Calculated properties

TASK run on near-interface Ti_Si in SiO₂/4H-SiC (polar faces), 1.3 Å into the 4H-SiC from interface 2, the C face, (000-1), of 4H-SiC against SiO2, at a site bonded to 4 C (remark: one site in one model; one charge is only metastable; includes a wider rearrangement of the stack) finished: (+2/+1) charge transition level above the VBM of 4H-SiC = -1.15 eV